{"compound": "HfO2(-111) (monoclinic), bare then modified, O ⟶ 2 F at 10.7 nm⁻²", "system": "recoil ejection of HfF2 from the surface, 1.31 nm² cell, 0 K, initial velocity along the outward normal given to the whole HfF2 unit, which is anchored by 4 Hf-F bonds and whose Hf sits 1.63 Å below the top atom", "method": "r2SCAN molecular dynamics", "remark": "not checked against measurements; may be off, as the trajectory didn't conserve energy well", "outward kinetic energy left to the HfF4 once it has escaped (estimated after a recoil of 10.88 eV) [eV]": 2.48}